Simulation summary

At the GGA-PBEsol level, Zn5Te3Se2 (space group C2) (remark: doubtful) shows an εs of 11.3.
At the GGA-PBEsol level, alpha-bismuth triborate (space group C2) shows an εs of 8.5. As measured, it has a static permittivity of 13.8 (α, single crystal, 298 K, component eps33, constant stress).
According to GGA-PBEsol, Ge2SnN4 (space group R3m) (remark: doubtful) has an εs of 17.8.
At the r²SCAN+D3(BJ)-ATM level, MgZn2V2O8 (space group C2/m) shows an εs of 11.0. Experiment gives MgZn2V2O8 (phase not stated) a static permittivity of 8.1 (ceramic, microwave frequency).
At the GGA-PBEsol level, Cd4Se3S (space group P-43m) (remark: doubtful) shows an εs of 12.4.
At the GGA-PBEsol level, Hg2SiGeO6 (space group R-3) (remark: doubtful) shows an εs of 24.6.
At the GGA-PBEsol level, YCuS2 (space group P3m1) shows an εs of 15.1.
According to GGA-PBEsol, Ba3CaTe4 (space group P2/c) has an εs of 13.8.